DFT (PBEsol) gives palladium on the nickel site (site 3 of 3) in Ni7Cr in P-6m2, #187 (1 in 21) (remark: doubtful) a net spin magnetic moment per cell of 6.961 μB. r2SCAN+rVV10 gives molybdenum on the chromium site in Cr2MnSrO8 in P-3, #147 (1 in 6) (remark: not the ground state) a net spin magnetic moment per cell of 15 μB and a largest atomic spin magnetic moment of 4.060 μB. r2SCAN meta-GGA predicts that a neutral zirconium vacancy in TiZrSr2O6 in C2/m, #12 (40-atom cell) (remark: doubtful: the moment doesn't fit the electron count, so bands are partly filled on this k-mesh) has a net spin magnetic moment per cell of 3.778 μB and a largest atomic spin magnetic moment of 0.725 μB. r2SCAN meta-GGA gives sulfur on the fluorine site (next to 1 V) in VCs2F4 in I4/mmm, #139 (1 in 20) (remark: not the ground state) a net spin magnetic moment per cell of 14 μB. TM predicts that iron on the germanium site in Sr3Ga3Ge2TaO14 in P321, #150 (1 in 4) has a net spin magnetic moment per cell of 4 μB and a largest atomic spin magnetic moment of 3.026 μB. EV93 predicts that a neutral oxygen vacancy (site 3 of 4) in KH3Cu2S2O10 in C2/m, #12 (36-atom cell) has a net spin magnetic moment per cell of 3.998 μB and a largest atomic spin magnetic moment of 0.655 μB. r2SCAN meta-GGA predicts that arsenic on the selenium site in a sheet of Bi2S2Se (1 in 7) has a net spin magnetic moment per cell of 1 μB and a largest atomic spin magnetic moment of 0.299 μB. Hartree-Fock predicts that aluminum on the manganese site (site 2 of 2) in Bi2MnS4 in P-1, #2 (1 in 4) (remark: not the ground state) has a net spin magnetic moment per cell of 14 μB and a largest atomic spin magnetic moment of 4.720 μB. r2SCAN meta-GGA predicts that a neutral tin vacancy (site 1 of 3) in Sn3GeO8 in Cm, #8 (36-atom cell) has a net spin magnetic moment per cell of 4 μB and a largest atomic spin magnetic moment of 0.843 μB. DFT (PBEsol) predicts that Na substituting for Zn in spinel ZnGa2O4 in Fd-3m (1 in 8) has a net spin magnetic moment per cell of 0.954 μB and a largest atomic spin magnetic moment of 0.061 μB. r2SCAN+D3(BJ) gives a neutral arsenic vacancy in CaAsN in P21/m, #11 (48-atom cell) (remark: doubtful: the moment doesn't fit the electron count, so bands are partly filled on this k-mesh) a net spin magnetic moment per cell of 1.167 μB and a largest atomic spin magnetic moment of 0.539 μB. DFT (PBEsol) predicts that neutral sulfur on the indium site (next to 1 Ga and 3 Se) in a sheet of GaIn3Se3S (32-atom cell) has a net spin magnetic moment per cell of 1 μB and a largest atomic spin magnetic moment of 0.349 μB.